According to DFT-r2SCAN, Cu2ZrTeSeS (C2/m) has a nearest-neighbour bond length d(Cu–S) of 2.28 Å, a nearest-neighbour bond length d(Cu–Se) of 2.38 Å, a nearest-neighbour bond length d(Cu–Te) of 2.51 Å and a nearest-neighbour bond length d(Zr–Se) of 2.67 Å.
At the DFT-r2SCAN level, Ni₄CrSc (F-43m) shows a shortest Ni–Ni distance of 2.37 Å, a nearest-neighbour bond length d(Cr–Ni) of 2.79 Å and a nearest-neighbour bond length d(Sc–Ni) of 2.79 Å.
According to r2SCAN+U, CuMnPu2O8 (Cmmm) has a nearest-neighbour bond length d(Mn–O) of 1.86 Å, a nearest-neighbour bond length d(Cu–O) of 1.89 Å and a nearest-neighbour bond length d(Pu–O) of 2.07 Å.
According to r2SCAN+rVV10, SmNdBr₃ (C2/m) has a nearest-neighbour bond length d(Nd–Br) of 2.92 Å and a nearest-neighbour bond length d(Sm–Br) of 2.95 Å.
According to DFT-r2SCAN, Al₂Ga₅Zn (P-1) has a nearest-neighbour bond length d(Ga–Al) of 2.80 Å, a shortest Ga–Ga distance of 2.80 Å and a nearest-neighbour bond length d(Zn–Ga) of 2.80 Å.
According to DFT-r2SCAN, HfZr2PtAu2Al3 (Amm2) has a nearest-neighbour bond length d(Au–Al) of 2.61 Å, a nearest-neighbour bond length d(Pt–Al) of 2.62 Å, a nearest-neighbour bond length d(Hf–Pt) of 2.76 Å and a nearest-neighbour bond length d(Zr–Pt) of 2.81 Å.
According to DFT-r2SCAN, ZnAgCuZr (F-43m) has a nearest-neighbour bond length d(Cu–Ag) of 2.74 Å, a nearest-neighbour bond length d(Zr–Cu) of 2.74 Å and a nearest-neighbour bond length d(Zr–Zn) of 2.74 Å.
According to DFT-r2SCAN, BeAcCeN₃ (P2₁/m) has a nearest-neighbour bond length d(Be–N) of 1.68 Å, a nearest-neighbour bond length d(Ce–N) of 2.34 Å and a nearest-neighbour bond length d(Ac–N) of 2.64 Å.
At the r2SCAN+U level, CoAg₄F₇ (P-1) shows a nearest-neighbour bond length d(Co–F) of 1.87 Å and a nearest-neighbour bond length d(Ag–F) of 2.22 Å.
According to r2SCAN+rVV10, CsAsSe₃ (P2₁) has a nearest-neighbour bond length d(As–Se) of 2.28 Å, a shortest Se–Se distance of 2.33 Å and a nearest-neighbour bond length d(Cs–Se) of 3.61 Å.
At the r2SCAN+U+rVV10 level, Co₂TlKCl₆ (C2/c) shows a nearest-neighbour bond length d(Co–Cl) of 2.23 Å, a nearest-neighbour bond length d(K–Cl) of 2.97 Å and a nearest-neighbour bond length d(Tl–Cl) of 3.15 Å.
According to r2SCAN+U, CuNa₂F₄ (P2₁/c) has a nearest-neighbour bond length d(Cu–F) of 1.90 Å and a nearest-neighbour bond length d(Na–F) of 2.27 Å.
At the DFT-r2SCAN level, GaZrMg₁₄ (Amm2) shows a nearest-neighbour bond length d(Mg–Ga) of 3.02 Å, a shortest Mg–Mg distance of 3.04 Å and a nearest-neighbour bond length d(Zr–Ga) of 3.08 Å.
At the DFT-r2SCAN level, Pt₅VP (P4/mmm) shows a nearest-neighbour bond length d(Pt–P) of 2.44 Å and a nearest-neighbour bond length d(V–Pt) of 2.77 Å.
At the DFT-r2SCAN level, Pd4AuAl (Cmmm) shows a nearest-neighbour bond length d(Pd–Al) of 2.70 Å and a nearest-neighbour bond length d(Pd–Au) of 2.71 Å.
According to DFT-r2SCAN, Li2BaSiO4 (P63cm) has a nearest-neighbour bond length d(Si–O) of 1.63 Å, a nearest-neighbour bond length d(Li–O) of 1.87 Å and a nearest-neighbour bond length d(Ba–O) of 2.63 Å.
According to DFT-r2SCAN, AuCu₂GeSe₄ (I-42m) has a nearest-neighbour bond length d(Cu–Se) of 2.39 Å, a nearest-neighbour bond length d(Ge–Se) of 2.41 Å and a nearest-neighbour bond length d(Au–Se) of 2.57 Å.
At the DFT-r2SCAN level, In₃Mg (I4/mmm) shows a shortest In–In distance of 3.22 Å and a nearest-neighbour bond length d(Mg–In) of 3.22 Å.
At the DFT-r2SCAN level, TcTaSi (P-62m) shows a nearest-neighbour bond length d(Tc–Si) of 2.41 Å and a nearest-neighbour bond length d(Ta–Si) of 2.65 Å.
At the r2SCAN+U level, Cu3MgFe4O12 (Im-3) shows a nearest-neighbour bond length d(Cu–O) of 1.85 Å, a nearest-neighbour bond length d(Fe–O) of 1.97 Å and a nearest-neighbour bond length d(Mg–O) of 2.58 Å.
At the DFT-r2SCAN level, MgY₃ (Immm) shows a nearest-neighbour bond length d(Y–Mg) of 3.24 Å.
According to DFT-r2SCAN, Ba2PdPtO6 (P-3m1) has a nearest-neighbour bond length d(Pd–O) of 2.02 Å, a nearest-neighbour bond length d(Pt–O) of 2.03 Å and a nearest-neighbour bond length d(Ba–O) of 2.85 Å.
According to DFT-r2SCAN, ScFe3Rh4 (P4/mmm) has a nearest-neighbour bond length d(Fe–Rh) of 2.60 Å and a nearest-neighbour bond length d(Sc–Rh) of 2.67 Å.
According to DFT-r2SCAN, CeZn11 (I41/amd) has a shortest Zn–Zn distance of 2.57 Å and a nearest-neighbour bond length d(Ce–Zn) of 3.25 Å.